DFT results

When a Be-for-B substitution (Be_B) in InAl2BSb4 in R3m (1 out of 4) is calculated with LDA, the near-Fermi-level density of states (DOS, window half-width ≈ 0.4 eV) is 0.102 states/eV per atom.
When a (100)-oriented surface of Ni-Zn-Al compound NiZnAl2 in P2_1/m (slab thickness = 12.4 Å) is calculated with PBE, the surface energy γ is 1.11 J/m^2.
When InGa2Al4PAs6 in Cm is calculated with MACE-MPA-0 (machine-learned potential), the formation enthalpy is -0.41 eV atom⁻¹.
We ran PBE on NbRu2Al in P4/mmm and found that its cell parameter a is 3.114 Å and its lattice constant c is 6.099 Å.
When ordered Sc0.5In0.5N in P4/mmm is calculated with PBEsol, the cell parameter a is 3.219 Å, the lattice constant c is 4.603 Å, the density ρ is 6.540 g/cm^3, the average nearest-neighbor distance is 2.276 Å and the closest atom–atom distance is 2.276 Å.
We ran r²SCAN on a neutral Ta-site vacancy (V_Ta) (14-fold site) in Ta-Ag compound Ta2Ag in Cmmm (36-site supercell, μ_Ag at the Ag-rich limit) and found that its energy of formation is 2.55 eV.
When ordered AlAs0.25P0.75 in P-43m is calculated with GFN1-xTB (tight binding), the mean atomic volume is 21.4 Å³ per atom.
We ran r2SCAN+rVV10 on GeO2 (germanium dioxide) in P6_322 and found that its average electron effective mass is 0.45 m_0.